HSE06@PBE predicts that M-type LuTaO4 (C2/c) has a calculated band gap of 5.95 eV.
LDA predicts that beta-tridymite silica ([1-100] axis strained by -3%, remaining dimensions unchanged) has a calculated band gap of 6.64 eV. Experimentally, unstrained SiO2 (quartz, P3121) has a band gap of 9.0 eV (approximate).
HSE predicts that Sr2TiRuO6 (strontium titanium ruthenium oxide) (P4/mmm) (6 GPa) has a calculated band gap of 0.00 eV.
vdW-DF predicts that intermetallic CoPd (P4/mmm) has a calculated band gap of 0.00 eV. As measured, Pd0.5Co0.5 (alloy) has a band gap of 0 eV (metallic, no gap).